Sr3CaIr2O9 (space group P21/c) | r2SCAN (remark: may be too low, without LO-TO splitting) | highest phonon frequency: 767 cm-1